We ran MACE-MPA-0 (machine-learned potential) on Sr<sub>9</sub>Al<sub>8</sub>SnSi<sub>18</sub> (space group No. 12) (two dopants in close proximity) and found that its interaction energy of the pair (negative for attraction) is 0.034 eV.
When Ta<sub>5</sub>MoMn<sub>2</sub>Ga<sub>4</sub>C<sub>4</sub> (space group No. 8) (two dopants in close proximity) is calculated with DFT (PBEsol) (remark: doubtful: the reference from which the result counts may be unsound), the interaction energy of the pair (negative for attraction) is -0.073 eV.
We ran GFN1-xTB (tight binding) on Zr<sub>2</sub>Co<sub>12</sub>GaSi<sub>6</sub> (space group No. 1) (intermediate pair configuration) (remark: doubtful: it includes the strain energy of another functional's geometry) and found that its interaction energy of the pair (negative for attraction) is 0.894 eV.
When Mg7InCu2Ga2 (space group I222) (close pair) is calculated with DFT (r2SCAN) (remark: doubtful), the interaction energy of the pair (negative for attraction) is 0.189 eV.
When K2Cu4Nb2TeSe7 (space group P1) (middle pair) is calculated with DFT (PBEsol), the interaction energy of the pair (negative for attraction) is -0.033 eV.
When Zn<sub>8</sub>AgSe<sub>9</sub> (space group No. 8) (intermediate pair configuration) is calculated with rMS-RPBEl (remark: doubtful: it includes the strain energy of another functional's geometry), the interaction energy of the pair (negative for attraction) is -0.056 eV.
When Cu<sub>10</sub>In<sub>5</sub>B<sub>5</sub>As<sub>2</sub>S<sub>18</sub> (space group No. 1) (intermediate pair configuration) is calculated with DFT-LDA (remark: doubtful: it includes the strain energy of another functional's geometry), the interaction energy of the pair (negative for attraction) is -0.370 eV.
When SrHf<sub>7</sub>C<sub>8</sub> (space group No. 69) (two dopants in close proximity) is calculated with MS1 (remark: doubtful: it includes the strain energy of another functional's geometry), the interaction energy of the pair (negative for attraction) is -0.541 eV.
We ran hybrid DFT (HSE06) on PdW<sub>15</sub> (space group No. 65) (intermediate pair configuration) (remark: doubtful: it includes the strain energy of another functional's geometry) and found that its interaction energy of the pair (negative for attraction) is -0.135 eV.
We ran TM on Li<sub>5</sub>PbNb<sub>2</sub>O<sub>8</sub> (space group No. 3) (two dopants in close proximity) (remark: doubtful: it includes the strain energy of another functional's geometry) and found that its interaction energy of the pair (negative for attraction) is -2.329 eV.
When Zr<sub>7</sub>TaAu<sub>2</sub>C<sub>4</sub>As<sub>2</sub> (space group No. 8) (pair in the far arrangement) is calculated with hybrid DFT (HSE06) (remark: doubtful: it includes the strain energy of another functional's geometry), the interaction energy of the pair (negative for attraction) is -0.004 eV.
We ran GFN1-xTB (tight binding) on BeAl<sub>6</sub>P<sub>2</sub>As<sub>5</sub> (space group No. 5) (intermediate pair configuration) (remark: doubtful: it includes the strain energy of another functional's geometry) and found that its interaction energy of the pair (negative for attraction) is -0.002 eV.